baddeleyite-type hafnia, interstitial Hf, charge 0, atom: Hf with 6 O at 2.11 to 2.73 Å and 3 Hf at 2.58 to 2.85 Å, part of the defect
functional: r²SCAN
ground-state q_Bader(Hf): 1.39 e
change in Hf Bader charge relative to the perfect crystal: -1.26 e

aqueous [Ni(C6H4O2)(H2O)4], octahedral, triplet, ligand bound by 2 phenolic O; ligand, in any protonation state: catecholate
functional: B3LYP-D4/C-PCM with no outer waters
remark: a structure keeps a stray imaginary mode
bond length from Ni to the ligand's phenolic O: 2.000 Å
min. Ni–water bond length: 2.130 Å
longest Ni–O(aqua) distance: 2.153 Å

(101)-oriented α-cristobalite SiO2 with a single-silanol surface concentration of 4.9 × 10¹⁴ cm⁻², surface O atom (bonded to H and Si, and to Ga of the adsorbate; 0.1 Å below the adsorbate-free surface's top heavy atom) beside the adsorbed product of the step O-GaMe2* + H2O → O-GaMe(OH)* + CH4 (earlier: GaMe3 binds at O-H and loses Me as CH4), 0.61 nm⁻² coverage
functional: r2SCAN on r2SCAN+rVV10 geometries
remark: the product may have lower forms
Bader atomic charge q(O) in the electronic ground state: -1.47 e
net Bader charge of the core-ionized oxygen atom, core-hole charge included: -0.93 e

gaseous WMe5⁺, singlet, cation of: pentamethyltungsten
functional: ωB97X-D3(BJ)
shortest W–C bond length (central atom to ligand): 2.052 Å
longest W–C distance from the central atom to a ligand: 2.087 Å
smallest angle subtended at tungsten by two bonded carbon atoms: 81 °
maximum C–W–C valence angle: 135 °

a-Si2N2O with mixed termination (1.7 NH2 + 3.4 OH + 3.4 NH per nm²), reaction N-H* + Hf(NMe2)4 → N-Hf(NMe2)3* + HNMe2 (Hf(NMe2)4 = tetrakis(dimethylamido)hafnium), in-plane cell area 1.18 nm²
functional: ωB97M-V//r2SCAN+rVV10
remark: r2SCAN+rVV10 missed its lab check on barriers; its edge-sharing tetrahedra may be unusually reactive; one patch of a glass that a learned potential made; the saddle may be that of another motion; the slab has a lower form
ETS − E(separated reactants): -1.07 eV

F_O in amorphous In-Ga oxide (In:Ga = 1:5), in place of an O atom that had three Ga neighbors at 1.85, 1.85 and 1.89 Å, Fermi level at the bottom of the conduction band, with 1/2 F2 and 1/2 O2 as references
functional: DD-PBE0
remark: a learned potential made the glass; not checked against measurements; one site in one model
energy required to form the defect in charge state +1: 0.64 eV

interstitial O in a-InGaZnO4 cooled at a rate of 270 K ps⁻¹, at a site where it rests at charge 0 as a peroxide ion, with O bonded to Zn at 1.91 Å, Ga at 2.05 Å, and O bonded to Ga at 1.98 Å, Zn at 1.99 Å, Fermi level at the conduction band minimum, against ½O2
functional: HSE06 (relaxed in HSE06)
remark: a learned potential made the glass; not checked against measurements, and a related check on crystals missed; one site in one model
energy required to form the defect in charge state 0: 0.91 eV
energy required to form the defect in charge state -1: -0.25 eV
energy required to form the defect in charge state -2: -1.37 eV

amorphous In-Ga-Zn oxide (In:Ga:Zn = 2:1:1), O atom (bonded to 3 In and 1 Ga at 1.92 to 2.45 Å), defect-free, quenched sample 3
functional: r²SCAN
remark: such values missed their lab check; a learned potential made the glass
C_Q (e²qQ/h) of ¹⁷O: 1.86 MHz
quadrupolar asymmetry: 0.35

first intermediate in the aqueous cleavage of the Si-N bond of Si(NH2)2F-NHSiH3 (a cluster model of silicon nitride) by water (helped by H2PO4⁻), 3 further explicit waters, etchant at 1 mol/L, associative path; at this point: adduct
functional: B3LYP-D4/C-PCM
length of the Si–N bond to the leaving group: 1.728 Å
interatomic distance between Si and O in the new bond: 1.936 Å
angle between the newly formed bond and the leaving-group bond: 89 °

TiSi2(001) (Strukturbericht C54, clean surface), O atom (bonded to C; O-C 1.14 Å) of intact adsorbed W(CO)6, 0.64 nm⁻² coverage
functional: r2SCAN+rVV10
remark: the thin slab distorts; the surface is metastable, as it has a lower form; at best metastable, as a reacted form is lower
height z (z = 0 at the top heavy atom of the adsorbate-free surface): 4.1 Å

Hf0.5Zr0.5O2:Ce (Pca2₁, Ce on 6.25% of cation sites), film orientation (001), biaxial strain -3%, one Hf15Zr15Ce2O64 SQS, switching path: uniform, polar ↔ spacer layer swap
functional: HSE06 on r2SCAN+rVV10 geometries
remark: not checked against measurements
transition-state energy for polarization switching, relative to the initial polar state: 47.0 meV per formula unit

interstitial-type O defect near the boundary of non-crystalline Al2O3 on non-crystalline InGa3Zn2O8, 0.9 Å into the amorphous InGa3Zn2O8 from interface 2, bonded to 1 Al + 1 Ga + 1 O at charge +2, bonded to 1 Ga + 1 In + 1 Zn at charge -2
functional: HSE06
remark: one site in one model; shallow levels aren't counted; includes a wider rearrangement of the stack; the defect moves or rebonds away from this site; its depth differs with its charge
lowest-formation-energy charge state with the Fermi level at the valence band edge of amorphous InGa3Zn2O8: 2 e
thermodynamically stable charge state for EF at the a-InGa3Zn2O8 CBM: -2 e

amorphous In-Ga-Zn oxide (In:Ga:Zn = 3:2:1), In atom (bonded to 5 O and 1 H; to 5 O without the defect; 2.00 Å from the defect) at interstitial H (charge -1; as H on metal; nearest metals In at 1.9 Å, In at 2.0 Å, Ga at 2.8 Å, Ga at 3.0 Å and In at 3.5 Å)
functional: HSE06 on r2SCAN geometries
remark: such values missed their lab check, which had only other elements; a learned potential made the glass; the structure isn't a minimum in HSE06; usually not the lowest form at this charge
¹¹⁵In C_Q: -159 MHz

B20 cobalt monosilicide, P replacing Si
functional: PBEsol
remark: a doubtful electronic state; not checked against measurements
hydrostatic strain-induced shift in formation energy at ΔV/V = -1.5%: -19 meV
hydrostatic strain-induced shift in formation energy at ΔV/V = +1.5%: 18 meV
formation energy relative to the unstrained crystal at -2% biaxial strain in the (001) plane: -42 meV
formation energy relative to the unstrained crystal at +2% biaxial strain in the (001) plane: 17 meV
change in defect formation energy at -1% strain under uniaxial stress along [100]: -7 meV
change in defect formation energy at +1% strain under uniaxial stress along [100]: 4 meV

cleavage of the Si-N bond in Si(NH2)2(OH)-NHSiH3 (Si3N4 cluster model) by aqueous HF in the presence of HCl, associative route in 1 M pre-associated etchant with 3 extra explicit solvent waters
functional: ωB97M-V/SMD//B3LYP-D4
remark: this method missed its lab check; the vibrations don't confirm a saddle
electronic energy of TS2 (Si–O bond formation) relative to separated reactants: -167.2 kJ mol⁻¹

carbon (space group Fd-3m, no. 227), N interstitial defect, defect charge -1, carrier-phonon scattering not included
functional: r2SCAN + T-matrix and Boltzmann transport
remark: this method missed its lab check on dopants that give free carriers
phononic thermal conductivity at room temperature with 1 × 10¹⁷ defects per cubic centimeter: 2330 W/m-K
lattice component of the thermal conductivity at room temperature with 1 × 10¹⁸ defects per cm³: 2250 W/m-K
κph (T = 300 K, n_def = 1 × 10¹⁹ cm⁻³): 1770 W/m-K
phonon thermal conductivity at room temperature and a defect density of 1 × 10²⁰ cm⁻³: 884 W/m-K
phononic thermal conductivity at room temperature with 1 × 10²¹ defects per cubic centimetre: 388 W/m-K

amorphous Ga-Zn oxide (Ga:Zn = 5:1), Zn atom (bonded to 3 O; to 4 O without the defect; 1.56 Å from the defect) at an O vacancy (charge 0; the missing O was bonded to 2 Ga and 2 Zn; nearest metals Zn at 1.6 Å, Ga at 1.6 Å, Zn at 2.2 Å, Ga at 2.3 Å and Ga at 3.2 Å)
functional: r²SCAN
remark: not checked against measurements; a learned potential made the glass; with the core hole its sign may differ
ΔEB(Zn 1s, initial state) with respect to the pristine-film Zn average: 0.04 eV
initial-state Zn 1s core-level shift (CLS) from the same atom's binding energy in the pristine structure: 0.34 eV

the aqueous conversion of [Ni(C8H4O4)(H2O)5] (octahedral, triplet, ligand bound by 1 carboxyl O) to [Ni(C8H4O4)(H2O)4] (octahedral, triplet, ligand bound by 2 carboxyl O), balanced by liquid water; ligand, in any protonation state: phthalate
functional: LC-ωPBE-D3(BJ)/SMD//B3LYP-D4 with no outer waters
remark: not checked against measurements
change in standard Gibbs free energy at 25 °C: 3.6 kJ mol⁻¹

the reaction Me-amd* → CH3NC(CH3)NCH2* + H* on Al/Rh-terminated RhAl(110), Me-amd: N,N'-dimethylacetamidinate
functional: r2SCAN+rVV10//rev-vdW-DF2
remark: not checked against measurements
reaction energy E_rxn, non-interacting separate adsorbates: -0.16 eV

the reaction Pt(CH3)2* + H* → Pt(CH3)* + CH4* on Si-terminated PtSi(011) (axes b < a < c)
functional: rev-vdW-DF2
remark: this method puts whole depositions too far uphill; a pose with a barely broken bond is lower
reaction energy E_rxn, non-interacting separate adsorbates: 0.22 eV

amorphous Al2O3/monolayer WSe2 stack, O atom (bonded to 2 Al at 1.69 to 1.72 Å with an angle of 117°; 1.7 Å into the amorphous Al2O3 from the interface) in a stack
functional: HSE06 ΔSCF on HSE06+D3(BJ) geometries
remark: atoms' shifts narrowly missed their lab check; one small model of the interface
O 1s XPS peak shift towards higher binding energy from the average position inside the amorphous Al2O3: -1.81 eV

nickel monoaluminide (space group Pm-3m, no. 221), Mn diffusion by exchange with a vacancy, substituting for Ni, as a complex with a vacant Ni site
functional: r²SCAN
Q_Bader(Mn), lowest-energy state: -0.62 e
Mn magnetic moment in the lowest-energy configuration: 3.23 μB
relaxation volume in the lowest-energy state: 1.9 Å^3
minimum Mn-Al distance in the ground state: 2.55 Å
minimum Mn-Ni distance in the ground state: 2.81 Å

reaction Ru(Me-amd)2(CO)2(g) + 4 (CH3)2NNH2(g) → Ru(s) + 4 CH3NCH2(g) + 8 HCN(g) + 2 CO(g) + 11 H2(g), Me-amd: N,N'-dimethylacetamidinate
functional: ωB97M-V with measured sublimation enthalpies
remark: this method missed its lab check
enthalpy of reaction at 298 K: 12.17 eV

an isolated pair of neutral C and S atoms, lowest electronic state found, relative to the separate atoms
functional: scalar-relativistic CCSD(T)
remark: not checked against measurements
interaction energy at a separation of 0.35 Å: 703.6 eV
interaction energy at a separation of 0.4 Å: 499.4 eV
interaction energy at a separation of 0.45 Å: 364.4 eV
interaction energy at a separation of 0.5 Å: 273.1 eV
interaction energy at a separation of 0.6 Å: 165.0 eV
interaction energy at a separation of 0.7 Å: 106.2 eV